Simulation summary

AuCN (space group P6mm); optB86b-vdW; net spin moment 0.00 Bohr magnetons per atom
I<sub>2</sub>MnPbTe (space group P3m1); r²SCAN+rVV10; net spin moment 0.00 Bohr magnetons per atom
CaCl<sub>4</sub>GeLa<sub>2</sub> (space group R-3m); r²SCAN+rVV10; net spin moment 0.00 Bohr magnetons per atom
half-Heusler AsLiZn; r2SCAN; net spin moment 0.00 Bohr magnetons per atom
SrSnSe2 (space group C2/c); r²SCAN+rVV10; net spin moment 0.00 Bohr magnetons per atom
B<sub>4</sub>CaRu (space group Cmmm); r2SCAN; net spin moment 0.00 Bohr magnetons per atom
Au<sub>2</sub>BaPt (space group Cmcm); PBE; net spin moment 0.00 Bohr magnetons per atom
As<sub>2</sub>HgNa<sub>4</sub> (space group R-3m); r²SCAN+rVV10; net spin moment 0.00 Bohr magnetons per atom